According to PBEsol, a sheet of SbVSe4 (-1.6% uniaxial strain in its plane, at right angles to a shortest lattice vector) has a work function φ of 5.23 eV.

At the RPBE level, a 2D slab of VSn3S8 (ε_biax = +0.75% in plane) (remark: doubtful: the cells may be in different spin or electronic states, so their differences needn't come from the stated change) shows a work function φ of 6.16 eV.

At the r2SCAN level, a sheet of AuF2 shows a work function φ of 6.29 eV.

According to PBE, a 2D slab of NbWTe4 (uniaxially strained in-plane by +3%, normal to a shortest lattice vector, remaining dimensions unchanged) has a work function φ of 4.92 eV.

According to PBE, a 2D slab of HfTaSe2Te2 (uniaxial Δa/a0 = +2%, with a the shortest lattice vector) (remark: doubtful) has a work function φ of 4.39 eV.

At the PBEsol level, a 2D slab of TaWS2Se2 (uniaxially strained in-plane by +1.6%, normal to a shortest lattice vector, remaining dimensions unchanged) (remark: doubtful) shows a work function φ of 5.62 eV.

According to PBEsol, a 2D slab of Fe2SbPSe6 (ε_biax = +6% in plane) (remark: doubtful) has a work function φ of 4.67 eV.

According to PBEsol, a 2D slab of WTaS3Se (remark: doubtful) has a work function φ of 5.83 eV.

At the r2SCAN level, a 2D slab of NbSe2 (uniaxial Δa/a0 = +2%, with a the shortest lattice vector) shows a work function φ of 5.05 eV.

At the PBE level, a 2D slab of MoVSe4 shows a work function φ of 5.42 eV.

At the PBE level, a 2D slab of ordered W0.5Mo0.5S2 (uniaxial ΔL/L0 = +1% along the in-plane direction orthogonal to a shortest lattice vector) shows a work function φ of 5.79 eV.

According to PBE, a 2D slab of HfVS2Se2 has a work function φ of 5.58 eV.

According to rev-vdW-DF2, a 2D slab of SrSiCS (remark: doubtful) has a work function φ of 5.30 eV.

According to PBEsol, a 2D slab of ReMoTe4 has a work function φ of 4.43 eV.

According to r2SCAN, a 2D slab of TaSe2 has a work function φ of 5.55 eV.

According to RPBE, a 2D slab of VSnSe3S (ε_biax = +0.8% in plane) has a work function φ of 5.29 eV.

At the r²SCAN+SOC level, a 2D slab of NbWS2Se2 (ε_biax = +1.5% in plane) (remark: doubtful) shows a work function φ of 5.51 eV.

At the PBE level, a 2D slab of CuMgO2 (constrained to the SnMgO2 lattice) shows a work function φ of 5.59 eV.

At the PBEsol level, a 2D slab of HfSnS2Se2 (ε_biax = +1.5% in plane) (remark: doubtful) shows a work function φ of 6.16 eV.

At the rSCAN level, a 2D slab of WS2 shows a work function φ of 5.91 eV.

At the PBEsol level, a 2D slab of WVSe2Te2 (remark: doubtful) shows a work function φ of 4.66 eV.

According to PBE, a 2D slab of Sn3WS4Se4 (remark: doubtful) has a work function φ of 5.31 eV.

According to HSE06, a 2D slab of ZrTe5 (remark: doubtful: the step to a band edge, which was taken from another method's bands, may not hold here) has a work function φ of 4.42 eV.

At the r2SCAN level, a sheet of Hf2Te3Se shows a work function φ of 4.80 eV.

According to LDA, a 2D slab of TiSSe (ε_biax = -1.2% in plane) (remark: doubtful) has a work function φ of 5.63 eV.

According to r2SCAN, a 2D slab of ordered NbSe1.5S0.5 has a work function φ of 5.77 eV.

At the PBE level, a 2D slab of ZrSnS2Se2 (uniaxial Δa/a0 = +2%, with a the shortest lattice vector) (remark: doubtful) shows a work function φ of 6.21 eV.

According to PBE, a 2D slab of VPt2Se6 has a work function φ of 5.28 eV.

According to r2SCAN, a 2D slab of NbS2 has a work function φ of 6.21 eV.

At the r2SCAN level, a 2D slab of MoReS4 shows a work function φ of 4.65 eV.

According to LDA, a 2D slab of NiO (ε_biax = -0.75% in plane) has a work function φ of 5.35 eV.

According to PBE, a 2D slab of PbSnGeTe4 (ε_biax = -0.8% in plane) (remark: doubtful) has a work function φ of 5.06 eV.